transition-state theory on PBE0-D3(BJ) gives the gas-phase reaction Mo(NEt2)4 → MoH(NEt2)3 + EtN=CHMe (remark: not checked against measurements; the saddle lies below the separated products; a ground state's spin is unsure; the products need a change of spin) a log10 of the high-pressure-limit unimolecular rate constant k∞ in s⁻¹ at 200 °C of 0.2, a log10 of the high-pressure-limit unimolecular rate constant k∞ in s⁻¹ at 300 °C of 2.6 and a log10 of the high-pressure-limit unimolecular rate constant k∞ in s⁻¹ at 400 °C of 4.2.

transition-state theory on r2SCAN-D4//PBE0-D3(BJ) predicts that the gas-phase reaction Ta(iPr)Cl4 → TaHCl4 + propene (remark: not checked against measurements; the saddle lies below the separated products) has a log10 of the high-pressure-limit unimolecular rate constant k∞ in s⁻¹ at 200 °C of 1.4, a log10 of the high-pressure-limit unimolecular rate constant k∞ in s⁻¹ at 300 °C of 3.4 and a log10 of the high-pressure-limit unimolecular rate constant k∞ in s⁻¹ at 400 °C of 4.8.